At the SevenNet-l3i5 (machine-learned potential) level, LaZrCo2Si2 (P-3m1) (-3% biaxial strain in the (0001) plane) shows an energy relative to the unstrained cell of 24.23 meV/atom and a mean in-plane stress, positive in tension of -7.394 GPa.

At the MACE-MPA-0 (machine-learned potential) level, Cu2ZnGeTe4 (I-42m) (-3% uniaxial strain along [110]) shows an energy relative to the unstrained cell of 3.930 meV/atom and a uniaxial stress, positive in tension of -1.468 GPa.

At the LDA level, monoclinic Sb₃AlNAs₃ (Cm) (+1.5% biaxial strain parallel to (001)) shows an energy relative to the unstrained cell of 2.271 meV/atom and a mean in-plane stress, positive in tension of 1.006 GPa.

According to PET-OMat-S (machine-learned potential), atokite (Pd₃Sn) (+2.4% biaxial strain parallel to (001)) has an energy relative to the unstrained cell of 9.148 meV/atom and a mean in-plane stress, positive in tension of 3.450 GPa.

According to r2SCAN, NbP2 (C2/m) (+1% biaxial strain in the (001) plane) has an energy relative to the unstrained cell of 3.062 meV/atom and a mean in-plane stress, positive in tension of 3.022 GPa.

At the r2SCAN level, cubic TaRhSn (F-43m) (+4.5% biaxial strain parallel to (001)) shows an energy relative to the unstrained cell of 62.48 meV/atom and a mean in-plane stress, positive in tension of 11.06 GPa.

At the PET-OMAD-S (machine-learned potential) level, monoclinic tungsten diphosphide (C2/m) (+3.6% shear deformation between [100] and [010]) shows an energy relative to the unstrained cell of 6.037 meV/atom and a shear stress of 3.773 GPa.

According to PBEsol, tetragonal B₃As₂Sb (I-4m2) (+2% (001) biaxial strain, out-of-plane dimension fixed) has an energy relative to the unstrained cell of 10.90 meV/atom and a mean in-plane stress, positive in tension of 5.629 GPa.

At the r2SCAN+SOC level, wolframite-type scandium tantalate (P2/c) (-3% strain along the [010] axis, no transverse cell relaxation) shows an energy relative to the unstrained cell of 8.938 meV/atom and a uniaxial stress, positive in tension of -8.266 GPa.

At the PET-OMat-S (machine-learned potential) level, orthorhombic Zr₂TaNbGe₂ (Immm) (-3% biaxial strain parallel to (001)) shows an energy relative to the unstrained cell of 36.82 meV/atom and a mean in-plane stress, positive in tension of -11.34 GPa.

According to PBEsol, Li3Tl2Br5 (C2/m) (+0.5% biaxial strain in the (001) plane) has an energy relative to the unstrained cell of 0.163 meV/atom and a mean in-plane stress, positive in tension of 0.195 GPa.

According to SCAN+rVV10, tetragonal lead titanate (+1.5% biaxial strain parallel to (110)) has an energy relative to the unstrained cell of 3.167 meV/atom and a mean in-plane stress, positive in tension of 3.042 GPa.

At the r2SCAN level, BaLa2SnO6 (R3) (-1.5% uniaxial strain along [0001]) shows an energy relative to the unstrained cell of 0.822 meV/atom and a uniaxial stress, positive in tension of -1.021 GPa.

At the PBEsol level, zinc-blende GaN (F-43m) (+1.2% shear strain between [110] and [001]) shows an energy relative to the unstrained cell of 0.772 meV/atom and a shear stress of 1.810 GPa.

According to r2SCAN+D3(BJ)-ATM, orthorhombic lanthanum diselenide (Immm) (+2.25% biaxial strain parallel to (010)) has an energy relative to the unstrained cell of 7.811 meV/atom and a mean in-plane stress, positive in tension of 1.836 GPa.

At the PET-MAD-S 1.6+D3(BJ) (machine-learned potential) level, cubic Sr₂RuH₆ (Fm-3m) (+3% biaxial strain parallel to (001)) shows an energy relative to the unstrained cell of 8.264 meV/atom and a mean in-plane stress, positive in tension of 3.542 GPa.